Computed values

* monoclinic ZrRuZn$_{11}$ (C2/m): DFT (r2SCAN) average Bader charge of Zr 1.51 e, average Bader charge of Ru -0.86 e, average Bader charge of Zn -0.06 e
* rhombohedral Mg$_{2}$Mn$_{3}$O$_{8}$ (R$\bar{3}$m): r2SCAN+U average Bader charge of Mg 1.77 e, average Bader charge of Mn 2.00 e, average Bader charge of O -1.19 e